Calculated properties

Compound	Symmetry	Theory	Shear modulus [GPa]	Young's modulus [GPa]
NaGe3SbTe5	Cm	r2SCAN+rVV10	20	50